According to r2SCAN meta-GGA, Li on Mo's site in MoP (P-6m2) (remark: not checked against measurements) has a solution energy (against bulk Li and bulk Mo) of 1.08 eV.

At the HSE06 on r2SCAN geometries level, an In atom (bonded to 5 O at 2.04 to 2.17 Å) (the lower in coupling of 2 such) in a-In-Zn-O (cation ratio In:Zn = 2:1) (melt-quench model no. 6, without defects) (remark: such values missed their lab check, which had only other elements; a learned potential made the glass) shows a quadrupole coupling C_Q of ¹¹⁵In of -208 MHz.

At the r2SCAN+rVV10 level, the tetragonal (P42/nmc) phase of ZrO2 with cation-site V on 6.25% of cation sites and anion-site N on 3.12% of anion sites (relaxed lattice parameters and positions (zero stress), one Zr30V2O62N2 SQS, no configurational averaging) shows an effective coordination number of N of 1.1 and a mean bond length of N of 1.718 Å.

At the ωB97M-V/SMD//B3LYP-D4 level, the wet-etch step in which aqueous HF2⁻ breaks the Si-O bond of the SiO2 cluster model Si(OH)3-OSi(OH)F2 (associative pathway, 3 additional explicit waters, etchant concentration 1 mol/L) (remark: this method missed its lab check) shows a Gibbs energy barrier at 25 °C (largest rise from the reactants or any minimum reached first) of 34.2 kJ/mol and a log10 of the Eyring rate per bond in s⁻¹ (25 °C, 1 mol/L of etchant) of 6.8.

At the r2SCAN+rVV10 level, the reaction Si-O + H2 → Si-H + H-O of one molecule with one Si-O bond in glassy MgSiO3 (one representative site: d(Si–O) = 1.63 Å, attacked Si neighbors 4 O, leaving O neighbors 1 Si + 2 Mg, ∠Si–O–X = 117°, 125° from this bond) (remark: barely checked against measurements; a learned potential made the glass; other bonds change too; probably about 0.2 eV too low, to judge by coupled cluster on molecules; the search is unsure in glasses with a metal; the highest of 3 saddles; a higher saddle may lie on the way) shows a transition-state energy (relative to the free gas and the empty glass) of 2.47 eV.

At the r2SCAN+rVV10//rev-vdW-DF2 level, the step SiH3CH3* → SiH2CH3* + H* on Si-precovered CsCl-type RuSi(110) (Ru/Si termination, 14.4 Si nm⁻²) (cell cross-section 0.97 nm^2) (remark: the same calculation in rev-vdW-DF2 missed its lab check on clean surfaces' barriers; it binds differently on the clean surface) shows an energy of the transition state less that on the clean surface, both relative to the gas of 1.87 eV.

According to r2SCAN meta-GGA, defect complex of C_O and H near the interface of amorphous HfO2 on amorphous InGa3Zn2O8 (within non-crystalline InGa3Zn2O8, 6.8 Å from interface no. 2) (remark: one site in one model; shallow levels aren't counted; the passivant doesn't stay bonded at the defect; includes a wider rearrangement of the stack) has a stable charge across the gap of amorphous InGa3Zn2O8 of 7 e.

According to rev-vdW-DF2, the reaction AlCl3* → AlCl2* + Cl* on Al-terminated Al3Ti(110) precovered with 15.0 F per nm² (1.4 nm² cell) (remark: this method missed its lab check on clean surfaces' barriers; the saddle has no imaginary mode on a rigid slab; the surface itself rearranges; counts from the reactant's rearranged layer; may include a further rebuilding of the surface; any barrier to entering the layer is left out) has an energy of the transition state relative to the gas-phase reactant of -0.48 eV.